We ran r2SCAN+rVV10 on a gain peak (mostly the O-H stretch of weakly hydrogen-bonded OH bonded to Si) in the infrared difference spectrum (after less before, reacting groups only, field normal to the surface, 20 cm-1 line width) of the step O-H* + Si2Cl6 → O-Si(SiCl3)Cl2* + HCl (SiCl3 = trichlorosilyl) on amorphous SiO2 surface model (OH coverage = 4.1 nm⁻²) (1.5 nm² cell) (remark: not checked against measurements; one small patch, and a learned potential made the glass; the product may have lower forms) and found that its IR intensity gain per cell, expressed as a single line of equal peak height is 25 km/mol.

When a gain peak (mostly the symmetric Si-H stretch of SiH3 bonded to O) in the infrared difference spectrum (after less before, reacting groups only, field normal to the surface, 20 cm-1 line width) of the step O-H* + SiH3(NSi2H6) → O-SiH3* + disilazane on hydroxylated α-Al2O3(0001), with 15.3 bridging OH per nm² (1.4 nm² cell) is calculated with r2SCAN+rVV10 (remark: not checked against measurements; the product may have lower forms), the IR intensity gain per cell, expressed as a single line of equal peak height is 33 km/mol.

When a gain peak (mostly the C-H stretch of CH3 bonded to N; the lower in wavenumber of 2 such) in the infrared difference spectrum (after less before, reacting groups only, field normal to the surface, 20 cm-1 line width) of the step N-H* + Hf(NMe2)4 → N-Hf(NMe2)3* + HNMe2 on β-Si3N4(0001) with 6.0 NH2 and 6.0 NH per nm² (1.5 nm² cell) is calculated with r2SCAN+rVV10 (remark: not checked against measurements; the product may have lower forms), the IR intensity gain per cell, expressed as a single line of equal peak height is 190 km/mol.

We ran r2SCAN+rVV10 on a gain peak (mostly the symmetric C-H stretch of CH3 bonded to Si) in the infrared difference spectrum (after less before, reacting groups only, field normal to the surface, 20 cm-1 line width) of the step C-H* + SiMe3(NMe2) → C-SiMe3* + HNMe2 on diamond C(111):H surface (one H per top-layer C) (0.9 nm² cell) (remark: not checked against measurements; the product may have lower forms) and found that its IR intensity gain per cell, expressed as a single line of equal peak height is 17 km/mol.

We ran r2SCAN+rVV10 on a gain peak (mostly the antisymmetric deformation of CH3 bonded to N; the higher in wavenumber of 2 such) in the infrared difference spectrum (after less before, reacting groups only, field normal to the surface, 20 cm-1 line width) of the step SiMe3(NMe2) → SiMe3* + NMe2* on bare m-HfO2(-111) (1.3 nm² cell) (remark: not checked against measurements; the product may have lower forms) and found that its IR intensity gain per cell, expressed as a single line of equal peak height is 3.5 km/mol.

We ran r2SCAN+rVV10 on a gain peak (mostly the umbrella of CH3 bonded to Al and Si) in the infrared difference spectrum (after less before, reacting groups only, field normal to the surface, 20 cm-1 line width) of the step SiMe3(NMe2) → SiMe3* + NMe2* on bare AlN(10-10) (0.9 nm² cell) (remark: not checked against measurements; the product may have lower forms) and found that its IR intensity gain per cell, expressed as a single line of equal peak height is 25 km/mol.

We ran r2SCAN+rVV10 on a gain peak (mostly the Si-H stretch of SiH bonded to two Si) in the infrared difference spectrum (after less before, reacting groups only, field normal to the surface, 20 cm-1 line width) of the step Cl* + H* → HCl(g) (with both atoms from the first of two neighbouring top atoms that aren't dimerised (SiH-Cl and SiH-H); each site atom also has an outer H) on otherwise H-covered Si(001)-2×1 (2.4 nm² cell) (remark: not checked against measurements; this method's intensities are noisy on Si and Ge, and weak ones by twofold or more; the product may have lower forms) and found that its IR intensity gain per cell, expressed as a single line of equal peak height is 10 km/mol.

When a gain peak (mostly the antisymmetric C-H stretch of CH3 bonded to N) in the infrared difference spectrum (after less before, reacting groups only, field normal to the surface, 20 cm-1 line width) of the step Ge-H* + SiMe3(NMe2) → Ge-NMe2* + SiHMe3 on Ge(100)-(2×1):H with one H bonded to each Ge of every dimer (1.3 nm² cell) is calculated with r2SCAN+rVV10 (remark: not checked against measurements; this method's intensities are noisy on Si and Ge, and weak ones by twofold or more; the product may have lower forms), the IR intensity gain per cell, expressed as a single line of equal peak height is 15 km/mol.